Calculated properties

Task: estimate the r²SCAN+rVV10 result for the Au2S3Si(110) surface in C222, no. 21.
Answer: surface energy per unit area 0.39 J/m2

Task: estimate the r²SCAN result for the (11-1) surface of Ca3(AsO4)2 in C2/c.
Answer: surface energy per unit area 0.77 J/m2

Q: What does r²SCAN give for the BiO7Y3(012) surface in P-1, no. 2?
A: The surface energy per unit area is 0.90 J/m2.

Q: What does r²SCAN give for the CuKTe2Zn(102) surface in I-4m2, no. 119?
A: The surface energy per unit area is 0.23 J/m2.